Calculated properties

r²SCAN run on Fe₂Ge₃ [R3̄c], (112̄3) surface finished: work function Φ = 4.64 eV
r²SCAN run on boron nitride [F4̄3m] finished: incompressibility = 392 GPa [observed: bulk modulus = 369 GPa (cubic)]
r2SCAN with the coupling to phonons run on Zr₃AlN [Cmcm] finished: Sommerfeld coefficient γ (r2SCAN, SOC-corrected where applicable) = 8.53 mJ/(mol K²)
r²SCAN run on Ta₃SiC [Cmcm], (130) surface finished: surface energy per unit area = 1.89 J/m2
r²SCAN run on HoPt₇Si₂ [I4/mmm] finished: cell volume per atom = 16.1 Å³/atom
r²SCAN run on Mn₆AlSi [C2/m], (112) surface finished: surface energy per unit area = 1.66 J/m2
r2SCAN+U run on NiIrO₄ [Cmmm] finished: maximum on-site magnetic moment = 1.60 Bohr magnetons, spontaneous magnetization = 0.00 T, Fermi-level spin polarization magnitude = 0.00 %, FM stabilisation energy against the most favourable competing order = -11 meV per magnetic atom
r²SCAN run on eta-Ti₃NiAl₂N finished: r2SCAN resistivity of a square wire of width 8 nm at 300 K, including any spin-orbit correction = 124.8 uOhm cm, electron momentum relaxation time at 300 K (Drude model) = 27.4 fs, ρph(77 K) from Ziman's formula (r2SCAN, with any SOC correction) = 5.34 uOhm cm, plasma energy ħω_p (r2SCAN) = 1.60 eV, relative increase in electron-phonon resistivity with temperature at 300 K in r²SCAN (spin-orbit correction included, if any) = 0.426 % per K, resistivity along the most resistive direction divided by that along the least resistive (r²SCAN, any spin-orbit correction included) = 1.00
AMSET without the carriers' screening of phonons (r2SCAN's bands fitted to HSE06's, with spin-orbit coupling) run on LaSb₃S₆ [P2₁/m] finished: Fröhlich scattering fraction for electrons in the impurity-free crystal at 300 K = 97 %, ratio of the maximum n-type power factor along the best axis to the worst-axis power factor at the same carrier concentration (AMSET, 300 K) = 11.8, peak n-type thermoelectric power factor S²σ at 300 K along the most favorable axis, from AMSET = 5.4 μW/(cm K²), n-type electrical conductivity from AMSET at a carrier density of 10¹⁹ cm⁻³ and T = 300 K = 32 S/cm, AMSET-calculated mobility at 300 K for an electron concentration of 10¹⁹ cm⁻³ = 20 cm²/(V s)
r²SCAN run on Ti3WN4 [Pm-3m] finished: incompressibility = 322 GPa
r²SCAN run on Fe₃Ga₄ [C2/m] finished: formation enthalpy = -0.11 eV per atom
r²SCAN run on FePt₂ [I4₁/amd] finished: magnetic moment = 1.34 Bohr magnetons per atom
r²SCAN run on NdBr₂Cl [Pm] finished: electronic part of the relative permittivity at the r²SCAN level = 4.09
AMSET without the carriers' screening of phonons (r2SCAN's bands fitted to HSE06's, with spin-orbit coupling) run on KCu₂NbSe₄ [Ama2] finished: electron mobility at 600 K (AMSET) = 1 cm²/(V s), n-type PF_max at 600 K calculated with AMSET = 2.7 μW/(cm K²), Seebeck coefficient calculated with AMSET at 600 K and an electron concentration of 10¹⁹ cm⁻³ = -533 uV/K, peak n-type ZT at 600 K with an assumed lattice thermal conductivity = 0.15, AMSET-calculated n-type mobility at 600 K along the axis with the second-highest mobility = 1 cm²/(V s), polar optical phonon scattering rate of electrons in the pure crystal at 600 K = 771.5 per ps
phonons at Γ and the response to a field (r2SCAN) run on chalcopyrite copper gallium sulfide finished: static dielectric constant used in AMSET = 9.7, effective phonon energy for polar optical scattering = 41 meV
G0W0@r2SCAN, with spin-orbit coupling where it matters, averaged at 300 K, over all directions run on ordered ZnTe₀.₂Se₀.₈ [P3m1], start: r²SCAN, carriers: electrons finished: G0W0 avg. electron mass m* = 0.146 m_e